When zinc blende AlN with Ti on 4.17% of the cation sites and C on 4.17% of the anion sites (stress-free, one quasi-random Al46Ti2C2N46 cell) is calculated with r2SCAN+rVV10, the effective coordination number of N is 4.0 and the average bond length of N is 1.896 Å. We ran HSE on W interstitial impurity inside a free-standing trigonal-prismatic (2H) WSe2 monolayer (remark: the same atoms are lower as another defect; such values missed their lab check) and found that its (0/+1) donor level above the valence band is 0.53 eV, its (0/+1) donor level below the conduction band is 1.55 eV, its Fermi-level position of the +1/0 charge-state transition, with the vacuum level as zero is -4.95 eV, its (−1/0) acceptor level above the valence band is 1.86 eV, its (−1/0) acceptor level below the conduction band is 0.21 eV and its Fermi-level position of the 0/-1 charge-state transition, with the vacuum level as zero is -3.61 eV. When the etch step (*O)2SiF2 + HF(g) + H2O(g) → (*O)SiF3 + *OH + H2O(g) (HF breaking the Si-O back bond, with H2O as the proton's relay) on amorphous SiO2 surface with an OH density of 4.1 nm⁻² (at a site where one Si atom starts bonded to F at 1.58, F at 1.58, O at 1.59, O at 1.61 Å, 1.45 nm² cell) is calculated with rev-vdW-DF2//r2SCAN+rVV10 (remark: not checked against measurements; a better way to the gas may need less; one patch of a glass that a learned potential made; one site of one small amorphous model; the reference surface relaxed to a lower form; the surface is metastable, as it has a lower form), the desorption energy of the product molecule is 0.69 eV. We ran B2GP-PLYP-D3(BJ)//ωB97X-D3(BJ) on the gas-phase dissociative electron attachment e⁻ + WO(OMe)2 → WO(OMe) + OCH3⁻ (remark: not checked against measurements) and found that its thermochemical threshold E_th(0 K) is 3.60 eV.